{"formula": "(10-10) hafnium(III) nitride surface", "sg": "#194", "case": "5.4 Å film", "xc": "GGA-PBEsol", "density of states N(E) averaged over approximately E_F ± 0.2 eV [states/eV per atom]": 0.491}
{"formula": "MgNi4As2", "sg": "P42/mnm", "case": "(001) surface, 5.5 Å film", "xc": "HSE", "density of states N(E) averaged over approximately E_F ± 0.2 eV [states/eV per atom]": 0.625}
{"formula": "Ti2InN", "sg": "P63/mmc", "case": "(10-10) surface, 5.3 Å film", "xc": "HISS", "density of states N(E) averaged over approximately E_F ± 0.2 eV [states/eV per atom]": 0.557}
{"formula": "Hf3ZrCN2", "sg": "R3m", "case": "(11-20) surface, 8.0 Å film", "xc": "HSE", "density of states N(E) averaged over approximately E_F ± 0.2 eV [states/eV per atom]": 0.349}
{"formula": "Ga2Ti", "case": "(001)-oriented slab, about 12 Å thick", "xc": "GGA-PBEsol", "density of states N(E) averaged over approximately E_F ± 0.2 eV [states/eV per atom]": 0.419}
{"formula": "(100) ZnHf2 surface", "sg": "#139", "case": "9.6 Å film", "xc": "HSE", "density of states N(E) averaged over approximately E_F ± 0.2 eV [states/eV per atom]": 0.520}
{"formula": "(100) CuEuOSe surface", "sg": "#129", "case": "3.9 Å film", "xc": "GGA-PBEsol", "density of states N(E) averaged over approximately E_F ± 0.2 eV [states/eV per atom]": 1.552, "spin polarization P close to the Fermi level [%]": 93.84, "largest single-site spin moment (m_max) [μB]": 6.208}
{"formula": "(001) CoMn3Si surface", "sg": "#198", "case": "6.0 Å film", "xc": "HSE", "density of states N(E) averaged over approximately E_F ± 0.2 eV [states/eV per atom]": 0.224, "spin polarization P close to the Fermi level [%]": 27.67, "largest single-site spin moment (m_max) [μB]": 4.140}
{"formula": "(10-10) Al3MnSc3Si2 surface", "sg": "#189", "case": "17.1 Å film", "xc": "r²SCAN", "remark": "not the ground state", "density of states N(E) averaged over approximately E_F ± 0.2 eV [states/eV per atom]": 0.447, "spin polarization P close to the Fermi level [%]": -47.35, "largest single-site spin moment (m_max) [μB]": 2.967}
{"formula": "TiFeSi", "sg": "Pnma", "case": "(010) surface, 5.8 Å film", "xc": "r²SCAN", "density of states N(E) averaged over approximately E_F ± 0.2 eV [states/eV per atom]": 0.834}
{"formula": "RuNb2", "case": "(001)-oriented slab, about 10 Å thick, with Al for the outermost Nb", "xc": "DFT-LDA", "density of states N(E) averaged over approximately E_F ± 0.2 eV [states/eV per atom]": 0.533}
{"formula": "ZrPtPdIn", "sg": "F-43m", "xc": "r²SCAN", "density of states N(E) averaged over approximately E_F ± 0.2 eV [states/eV per atom]": 0.599, "average v_F [10⁵ m/s]": 4.703}
{"formula": "Mo2Ti", "sg": "#164", "xc": "GGA-PBEsol", "density of states N(E) averaged over approximately E_F ± 0.2 eV [states/eV per atom]": 1.027, "average v_F [10⁵ m/s]": 3.974, "isotropic shear modulus μ (Hill approximation) [GPa]": 73.54, "VRH Young's modulus [GPa]": 198.2, "elastic modulus C11 [GPa]": 313.4, "elastic modulus C12 [GPa]": 163.1}
{"formula": "(100) Mo2W2V7 surface", "sg": "#12", "case": "10.8 Å film", "xc": "HSE", "density of states N(E) averaged over approximately E_F ± 0.2 eV [states/eV per atom]": 0.727}
{"formula": "IrRh2Co4", "sg": "C2/m", "case": "(100) surface, 4.2 Å film", "xc": "DFT-LDA", "density of states N(E) averaged over approximately E_F ± 0.2 eV [states/eV per atom]": 1.493, "spin polarization P close to the Fermi level [%]": -28.52, "largest single-site spin moment (m_max) [μB]": 1.804}
{"formula": "(010) Mn2ScYCSi2 surface", "sg": "#8", "case": "3.7 Å film", "xc": "optB88-vdW", "density of states N(E) averaged over approximately E_F ± 0.2 eV [states/eV per atom]": 0.786, "spin polarization P close to the Fermi level [%]": -1.22, "largest single-site spin moment (m_max) [μB]": 2.959}